When Zr2SnPt3Se6Te6 (Cm) is calculated with PET-OMAD-S (machine-learned potential) (remark: doubtful: it includes the strain energy of another functional's geometry), the alloy formation enthalpy from the P3m1 parent compounds ZrPt2Se3Te3 and ZrSn2Se3Te3 is -14.50 meV per atom.